Calculated properties

| compound | symmetry | functional | remark | net magnetic moment [μB per atom] |
|---|---|---|---|---|
| wurtzite GaAs | P63mc | DFT (r2SCAN) | - | 0.00 |
| SmCuCd | P-62m, #189 | DFT (r2SCAN) | 4f moments left out | 0.00 |
| BaIn6 | P4/nbm, #125 | DFT (r2SCAN) | - | 0.00 |
| InGaS3 | P61, #169 | DFT (r2SCAN) | - | 0.00 |
| sodium dysprosium tungstate | P2/c, #13 | hybrid DFT (HSE06) | 4f moments left out | 0.00 |
| Ag8Hg8MnSb7Se16 | P1, #1 | r2SCAN+rVV10 | - | 0.00 |
| Ga10Ge2O19 | P1, #1 | DFT (r2SCAN) | - | 0.00 |
| NiRh4Ge2 | R-3m, #166 | DFT (r2SCAN) | - | 0.24 |
| BaPd2Zn2 | Fddd, #70 | r2SCAN+rVV10 | - | 0.00 |
| YCoOs | Imma | DFT (r2SCAN) | - | 0.00 |
| TlAg17In9Al9O36 | P3m1, #156 | r2SCANh | - | 0.00 |
| Ba5OS4 | R-3m, #166 | DFT (r2SCAN) | - | 0.00 |
| NbPt2Cu | Pmmn | DFT (r2SCAN) | - | 0.00 |
| NbIrB3 | Cmcm | DFT (r2SCAN) | - | 0.00 |
| HoIr | Pm-3m | DFT (r2SCAN) | 4f moments left out; the magnetic order is undecided | 0.00 |
| Eu3NbO6 | P21/c | DFT (r2SCAN) | the magnetic order is undecided | 2.00 |